When an Au atom occupying an Ag lattice site in Ag1 Cu2 Ni3 Sn2 (#115) (1 in 4) is calculated with hybrid DFT (HSE06) (remark: doubtful: it relaxed to a cell whose proportions differ from the given one's by over 8%), the substitution energy is -0.3 eV.